Computed values

PBEsol run on orthorhombic Fe₄Co₃PdB₄ (Amm2), +3.6% shear strain between [100] and [010] finished: mean distance to the nearest neighbour = 2.060 Å, shortest distance from Fe to its first shell of neighbours = 2.071 Å, longest distance from Fe to its first shell of neighbours = 2.737 Å
LDA run on NpGa6 (P4/mmm) finished: density of states within about 0.4 eV of the Fermi level = 1.583 states/eV per atom
HSE06 run on rhombohedral LiLa₂FeO₆ (R3̄), +1.5% uniaxial strain along [0001] (remark: not the ground state) finished: magnetic moment = 0.30 μB per atom
HSE06+D3(BJ) run on monoclinic As₄Se₂S₃ (C2/c), -1.2% uniaxial strain along [100] (remark: doubtful) finished: extinction coefficient at 589 nm = 0.257
LAK run on rhombohedral PbHg₂BeTe₄ (R3m) (remark: doubtful: it includes the strain energy of another functional's geometry) finished: formation energy = -0.08 eV per atom
r2SCAN run on tetragonal Sr₂Pt₃LiSb₄ (P4̄m2) finished: formation energy = -0.88 eV per atom
r2SCAN+D3(BJ)-ATM run on triclinic C₃H₅N₉ (P1̄), -1.5% biaxial strain in the (001) plane finished: theoretical smallest direct gap = 3.663 eV
SCAN run on ZrNbV2N4 (P4/mmm) finished: density of states within about 0.2 eV of the Fermi level = 0.501 states/eV per atom, spin polarisation near the Fermi level = 44.43 %, largest spin moment on one atom = 1.932 μB